Simulation summary

- orthorhombic Rb2PdTe2(110) surface (Immm): r²SCAN+rVV10 surface energy 0.30 J/m²
- SbAsO4 (P21/m): DFT-r2SCAN shear modulus 19 GPa, Young's modulus 46 GPa
- tetragonal CaNi4B4 (P42/n): DFT-r2SCAN volume 10.4 Å³ per atom
- SrSc3HfInCON (Cmcm), (010) surface: DFT-r2SCAN surface energy 0.35 J/m²
- Zr7RhInAl (P4/mmm), neutral In vacancy, In-rich: DFT-r2SCAN formation energy 3.83 eV
- cubic Zn3Si5C2N6(211) surface (I-43m): DFT-r2SCAN (remark: may be polar) surface energy 3.04 J/m²
- HfTiF6 (Fm-3m): DFT-r2SCAN formation energy -3.72 eV per atom
- Nd(OH)3 (P63/m): DFT-r2SCAN volume 9.6 Å³ per atom